First-principles data

crystal & symmetry & method & result \\
\hline
AuIrS2O8 & No. 12 & r2SCAN shifted to the HSE06 gap & refractive index at 589 nm (at 39° from a) 1.84; refractive index at 589 nm (along b) 1.85; refractive index at 589 nm (at 48° from c) 1.89 \\
NiMn2SnO6 & P1 & r2SCAN+U shifted to the HSE06 gap & refractive index at 589 nm (at 35° from b) 2.36; refractive index at 589 nm (at 45° from c) 2.57; refractive index at 589 nm (at 17° from a) 2.97 \\